* zinc-blende CdTe [F-43m], interstitial H next to interstitial H, charge 0, atom: Cd with 4 Te at 2.83 to 2.84 Å, 5.4 Å from the defect: r²SCAN ground-state Bader charge of Cd 0.60 e, Cd Bader charge variation ΔQ with respect to the perfect lattice 0.00 e
* one Cd atom on free-standing monolayer 1H-WS2 with a vacancy of one W and three of its S neighbours (cut from the upper face), where it lands from below: r2SCAN+rVV10 Bader effective charge of Cd, positive for electron loss 0.54 e, Cd magnetic moment (Hirshfeld) 0.00 Bohr magnetons, net spin moment 0.0 Bohr magnetons, shortest Cd-S distance 2.60 Å, shortest Cd-W distance 2.85 Å
* TiTaN₂ [I4₁/amd, #141], added Cd atom, ordered alloy, substituting for one Ta, which it kicked out: r²SCAN QTAIM atomic charge q(Cd) 1.07 e, Cd magnetic moment 0 Bohr magnetons, relaxation volume 29.0 Å^3, minimum Cd-N distance 2.13 Å, minimum Cd-Ti distance 2.54 Å
* zinc-blende GaP [F-43m], Cd on Ga's site next to interstitial H, charge 0, atom: Cd with 1 H at 1.99 Å and 3 P at 2.44 Å, part of the defect: r²SCAN ground-state Bader charge of Cd 0.57 e